Si (space group Fd-3m), ordered alloy formed by replacing 1 out of every 16 Si atoms with B, modeled as electrically neutral Si15B in a F-43m cell / PBEsol / average cell edge a reduced to the host unit cell: 5.332 Å
amorphous 2:1:1 indium-gallium-zinc oxide, O atom (neighbours Ga at 1.84 Å (which has 4 O), Zn at 2.01 Å (4 O), In at 2.10 Å (5 O); 2.46 Å from the defect) at an O vacancy (charge +2; the missing O was bonded to 2 In and 1 Zn; nearest metals In at 2.2 Å, Zn at 2.4 Å, In at 2.4 Å, In at 3.1 Å and Zn at 3.2 Å), spectral broadening 1 eV, measured ZnO peak used as the energy calibration standard / r2SCAN with a full core hole (remark: such values missed their lab check; a learned potential made the glass) / E_onset (O K-edge, σ = 0.25 Mb): 531.67 eV / centroid energy of the O K-edge absorption spectrum between 528 and 548 eV: 538.23 eV / 1st peak energy in O K-XANES (of 3 peaks): 535.1 eV / energy of the 2nd of 3 maxima in the oxygen K-edge X-ray absorption spectrum: 540.2 eV / energy of the 3rd of 3 peaks in the O K-edge XAS spectrum: 543.6 eV